Simulation summary

Within DFT (PBEsol), HfGeO$_{4}$ (hafnium germanate) [Cmmm] (remark: doubtful) is found to have an average of the 6 shortest interatomic distances from the Hf site of 2.056 Å.